First-principles data

Task: estimate the DFT-PBE result for VRuHf2O8 (Cmm2, #35) (remark: doubtful: it includes the strain energy of another functional's geometry).
Answer: formation enthalpy -2.6 eV/atom